First-principles data

Compound  Symmetry  Case  Method  Remark  Result
Pt$_{2}$AuCu$_{5}$  I4/mmm  -  TM  -  density of states within about 0.4 eV of the Fermi level 0.431 states/eV per atom
HfTi$_{7}$N$_{4}$  Imm2  (010) surface, 3.5 Å film  r2SCAN+SOC  -  density of states within about 0.2 eV of the Fermi level 0.849 states/eV per atom
MgSO$_{4}$  I4$_{1}$/amd  (110) surface, 11.6 Å film  HISS  doubtful: it includes the strain energy of another functional's geometry  surface energy 0.46 J/m²
Rb$_{2}$CdCl$_{2}$Br$_{2}$  I4/mmm  -  PET-OMAD-S (machine-learned potential)  -  energy of formation -1.57 eV per atom
Zn3Ga2Ge3N8  P-4  As substituting for N (next to 1 Ga, 2 Ge and 1 Zn), 1 in 16  DSH  -  computed widest gap near the Fermi level 2.049 eV; computed gap between filled and empty levels 2.049 eV
Ni$_{5}$GaBi  P4/mmm  substitutional Sn on the Bi site, 1 in 4  r2SCAN+SOC  -  density of states within about 0.4 eV of the Fermi level 0.719 states/eV per atom
Ag$_{2}$Cu$_{7}$  I4/mmm  (001) surface, 15.2 Å film  DFT (r2SCAN)  -  surface energy 0.98 J/m²
MgLaCuGa  F-43m  -  GAM  -  density of states within about 0.4 eV of the Fermi level 0.495 states/eV per atom